{"formula": "O2BrF", "sg": "Cc", "xc": "HSE06+D3", "remark": "doubtful", "m_e* [m₀]": 1.63}
{"formula": "Sc6SeTe8", "sg": "P3m1", "xc": "rev-vdW-DF2", "remark": "doubtful: the gap is so narrow that the bands may be inverted", "m_e* [m₀]": 0.46}
{"formula": "In6WO12", "sg": "R-3", "case": "+1.6% biaxial strain parallel to (10-10)", "xc": "r²SCAN", "m_e* [m₀]": 0.26}
{"formula": "C10H10Au2Cl2N2Se2", "sg": "P-1", "xc": "DFT-LDA", "remark": "doubtful", "m_e* [m₀]": 5.16}
{"formula": "BaAlGeH", "sg": "P3m1", "case": "+1% uniaxial strain along [0001]", "xc": "GGA-PBEsol", "m_e* [m₀]": 0.25}
{"formula": "Ca2BiTaO6", "sg": "Fm-3m", "xc": "TPSS", "remark": "doubtful", "m_e* [m₀]": 0.56}
{"formula": "BeZnTe2", "sg": "I-42d", "xc": "TASK", "m_e* [m₀]": 0.36}
{"formula": "selenium monosulfide", "sg": "P1", "case": "+3% biaxial strain parallel to (001)", "xc": "PBEsol+D3(BJ)", "m_e* [m₀]": 0.87}
{"formula": "B4SbAsP2", "sg": "Pm", "case": "under +1.5% shear between [010] and [001]", "xc": "GFN1-xTB (tight binding)", "m_e* [m₀]": 0.53}
{"formula": "BaTiSe3", "sg": "P3m1", "case": "on the lattice of BaTiS3", "xc": "r²SCAN", "m_e* [m₀]": 0.80}
{"formula": "CsHgN3O6", "sg": "R3", "case": "-4.5% equibiaxial strain in (0001), other strain components zero", "xc": "GGA-PBEsol", "remark": "doubtful: two programs disagree under PBEsol", "m_e* [m₀]": 0.54}
{"formula": "C12H12Cl4N2Ni", "sg": "P-1", "xc": "vdW-DF3-opt2", "m_e* [m₀]": 1.04}
{"formula": "tetragonal CHN", "case": "at 4 GPa", "xc": "MS-PBEl", "m_e* [m₀]": 1.29}
{"formula": "KCO2H", "sg": "Cmcm", "case": "+2% biaxial strain parallel to (100)", "xc": "mBJ", "m_e* [m₀]": 2.30}
{"formula": "AlB4N5", "sg": "I-4", "case": "-1.5% uniaxial strain parallel to [001]", "xc": "GGA-PBEsol", "remark": "doubtful", "m_e* [m₀]": 0.46}
{"formula": "SrMgYTaO6", "sg": "F-43m", "xc": "MS2", "m_e* [m₀]": 0.97}